Formula & Symmetry & Case & Theory & Remark & Result \\
\hline
hydroxylated α-quartz SiO$_{2}$(0001) (9.7 geminal OH/nm²) & - & reacted atomic S (turned into HOS (with OH from the slab, on Si)), coverage 0.70 per nm² & r2SCAN on r2SCAN+rVV10 geometries & other products may be lower & shift of the vacuum level by the adsorbate (relative to the adsorbate-free surface) 0.08 eV \\
monoclinic HfO2 & P21/c & Sc on Hf's site next to Ti on Hf's site, charge 0, spin 1/2, about C1 symmetry, nucleus: O with 2 Hf at 2.15 to 2.23 Å and 1 Sc at 2.19 Å, with the most spin & PBEsol on HSE06 geometries & a lower, rearranged state exists & isotropic ¹⁷O hyperfine coupling a -18.8 MHz; axial ¹⁷O hyperfine coupling b (A∥ = a + 2b) -71.7 MHz; quadrupole coupling eQVzz/h of ¹⁷O -7.59 MHz; net spin on the atom (in its Voronoi cell) 0.489 electrons \\